First-principles data

With r2SCAN+rVV10, we obtain for a wurtzite Zn0.67Mg0.33O(0001) film sandwiched between Si-terminated CoSi2(111) electrodes under short-circuit conditions (8 cation planes thick, ordered alloy with zigzag chains of the rarer cation, fluorite-type CoSi2 strained to fit the film, single domain, at the interface that the polarization points toward) (remark: not checked against measurements; an electrode reconstructed; an interface reacted) a distance from the film's outermost cations to the electrode's first plane of 2.21 Å, a buckling of the electrode's first plane of 0.10 Å, a Bader charge of the nearer half of the electrode of -2.05 e/nm², a mean Bader charge of the film's outermost O of -1.40 e and a greatest height of the film's O beyond its outermost cations of -0.62 Å.